Simulation summary

r2SCAN+rVV10 run on As2Se3 glass, reaction As-As + HF → As-F + H-As of one molecule with one As-As bond, at one 2.57 Å bond picked for a low transition state, with the attacked As bonded to 2 Se and 1 As, and the leaving As to 2 Se and 1 As at angles of 93° and 104° to the bond, in the product (remark: a learned potential made the glass) finished: As···As separation between the attacked centre and the departing atom = 4.05 Å, distance between the attacked As and the F of the molecule = 1.81 Å, d(F_molecule–H_transferred) = 4.41 Å, interatomic distance between the departing As and the migrating H = 1.54 Å